tetragonal Y3HfIr4 (P4/mmm, #123) by r2SCAN meta-GGA => shear modulus 49 GPa, Young's modulus 133 GPa
YAu6Si2 (P4/mmm) by r2SCAN meta-GGA => shear modulus 24 GPa, Young's modulus 69 GPa